Fr2AgBiCl6 (Fm-3m, No. 225); r2SCAN+rVV10; volume 31.2 Å³ per atom
Sc6BBi2 (Fm-3m); r2SCAN; energy of formation -0.52 eV per atom